Simulation summary

Compound  Case  Method  Remark  Formation energy of the added H (relative to H2 at 0 K, uncorrected) [eV]
orthorhombic (Pca2_1) Hf0.5Zr0.5O2(111) ferroelectric capacitor with Ru(0001) electrodes at zero bias  6 cation planes thick, ordered alloy, hcp Ru strained to fit the film, abrupt single-domain model, polarization counted from cubic fluorite, polarized from bottom to top, with one added H atom in the bottom electrode, one per 45 Å², neutral cell  PBEsol with a finer k-mesh on r²SCAN+rVV10 geometries  not checked against measurements  0.05